Computed values

Crystal & Space group & Method & Total magnetic moment per atom [μ_B/atom] \\
\hline
MnFeP$_2$ & Cm & AM05 & 0.1 \\